First-principles data

We ran GGA-PBEsol on a LaSr(11-20) slab (P-6m2, no. 187) (thickness t = 7.7 Å) and found that its γ_surf is 0.61 J/m^2.